Calculated properties

Experimentally, KSO4 (P-1) has a formation enthalpy of -1916.1 kJ/mol for K2S2O8 (298 K). Within MACE-MPA-0 (machine-learned potential), KSO<sub>4</sub> in P-1 (remark: doubtful: it relaxed to a cell whose proportions differ from the given one's by over 8%) is found to have an energy of formation of -1.7 eV/atom.
AlB<sub>2</sub>PAs<sub>2</sub> in Imm2 (at 5 GPa) was studied in DFT-r2SCAN (remark: without LO-TO splitting), where its top optical phonon equals 740 cm-1.